Q: What does r2SCAN meta-GGA give for KCrH4 in P-1, No. 2?
A: The CBM effective mass is 4.10 mₑ.

Q: What does HSE06 hybrid DFT give for GdSb3O9 in P2_1/m, No. 11?
A: The calculated electronic band gap is 3.34 eV.

Task: estimate the r2SCAN meta-GGA result for TiFe2Ir in P4/mmm, No. 123.
Answer: magnetic moment 1.21 μB per atom

Q: What does r2SCAN+U give for RbK2CrO4 in Fmm2, No. 42?
A: The a-axis hole effective mass is 8.1 mₑ, the hole effective mass along the c axis is 18 mₑ and the hole effective mass along the b axis is 44 mₑ.